DFT results

Crystal  Symmetry  System  Theory  Remark  Surface energy per unit area [J/m2]
CoPt2Ni  Pmmm  (110) surface, 6.4 Å film  DFT-PBEsol  -  2.08
tetragonal ordered Si0.5Ge0.5O2  P-42_1m  (100) facet, 6.5 Å slab  DFT-r2SCAN  doubtful: it includes the strain energy of another functional's geometry  1.26